First-principles data

formula	symmetry	functional	result
LaYTeO6	P-31c, trigonal	r2SCAN meta-GGA	heat of formation -2.68 eV per atom
Ag4NiF7	P-1, triclinic	HSE06 hybrid DFT	theoretical band gap 0.00 eV
TaCoIrCu	F-43m	r2SCAN meta-GGA	reflectivity at 450 nm 46 %; reflectivity at 550 nm 52 %; reflectivity at 633 nm 52 %; reflectivity at 650 nm 52 %
Sc3Pd12Cu	P4/mmm, tetragonal	r2SCAN meta-GGA	CIELAB lightness L* 80; CIELAB red-green coordinate a* -3; CIELAB b* -8; CIELAB chroma C* 9
Sc2ReSi2	P4/mbm	r2SCAN meta-GGA	Re εr at 633 nm wavelength 5.2; Im(ε) at 633 nm 16
K2CeTa5O15	P4/mbm, tetragonal	r²SCAN+U	modulus of rigidity 106 GPa; E-modulus 265 GPa; Poisson ratio (ν) 0.26; density 7.29 g cm⁻³; incompressibility K 181 GPa; universal anisotropy factor AU 0.42
Y4Ir2Ag	R-3m, rhombohedral	r2SCAN meta-GGA	4d-projected local density of states at the Fermi level per eV per yttrium atom 0.71; 5d-projected local density of states at the Fermi level per eV per iridium atom 0.18; 4d-projected local density of states at the Fermi level per eV per silver atom 0.075
WCrRh6	P4/mmm, tetragonal	r2SCAN meta-GGA	Im ε_inter at ħω = 3 eV 31; Im ε_inter at ħω = 5 eV 6.4
MgPd2Ga2	P4/mbm, tetragonal	r2SCAN meta-GGA	electric field gradient Vzz at Mg 0.21 ×10²¹ V/m²; Mg-site field-gradient asymmetry parameter 0.00; magnitude of e²qQ/h at the Mg site 1.00 MHz; highest nuclear quadrupole resonance frequency of magnesium 0.301 MHz; electric field gradient Vzz at Pd -5.26 ×10²¹ V/m²; Pd-site field-gradient asymmetry parameter 0.07
Ge2ON2	Cc, monoclinic	r2SCAN meta-GGA	effective mass of electrons 0.31 m_0
C8H3Br2NO2	P-1, triclinic	r²SCAN+rVV10	distance to the convex hull 243 meV atom⁻¹; cohesive energy Ec 5.32 eV per atom; density 2.39 g cm⁻³
Yb3Ni7B2	P63/mmc	r2SCAN meta-GGA	magnitude of the spin contribution to the ytterbium magnetic moment in the presence of SOC 0.19 μB